First-principles data

Crystal; Space group; System; Theory; Remark; Surface energy per unit area [J/m²]
B₄As₃S₄; #147; (011̄3) surface; r2SCAN+rVV10; perhaps lowered by a distortion; 0.42
ordered Hf₀.₂₅Zr₀.₇₅O₂; #121; (001) surface; r²SCAN; -; 1.42
SiB₄CP₄; #8; (104̄) surface; r2SCAN+rVV10; may be polar; 2.99
K4Cu2Te2S; C2/c; (310) surface; r²SCAN; -; 0.24
ordered InSb₀.₂₅As₀.₇₅; #63; (332) surface; r2SCAN+rVV10; -; 0.52
intermetallic PdPtCdPb; #63; (131) surface; r²SCAN; -; 0.87
Cr2NbO6; P42/mnm; (101) surface; r²SCAN; -; 1.25
intermetallic Fe₂Rh₃Pd; #123; (001) surface; r²SCAN; -; 2.09